{"formula": "amorphous SiO2 with 4.1×10¹⁴ OH/cm²", "case": "tricarbonyl(trimethylenemethane)ruthenium adsorbed on a full inhibitor layer of HCOOH (bound by HCOOH + OH* → CHO2* + H2O; 4.1 per nm²), 1.45 nm² cell, gas at 10 Pa", "xc": "transition-state theory on ωB97M-V//r2SCAN+rVV10", "remark": "not checked against measurements; one patch of a glass that a learned potential made; the slab has a lower form; with estimated vibrations", "log10(equilibrium coverage) of the molecularly adsorbed species at 250 °C, as a fraction of sites and with reactions neglected": -9.0}
{"formula": "clean (0001) surface of ruthenium", "case": "(cyclopentadienyl)tris(dimethylamido)hafnium adsorbed on a full inhibitor layer of 1,2,4-triazole (bound by triazole → C2H3N3*; 3.8 per nm²), less one molecule per cell,, 1.57 nm² cell, gas at 10 Pa", "xc": "transition-state theory on r2SCAN+rVV10", "remark": "not checked against measurements; with estimated vibrations", "log10(equilibrium coverage) of the molecularly adsorbed species at 250 °C, as a fraction of sites and with reactions neglected": -3.2}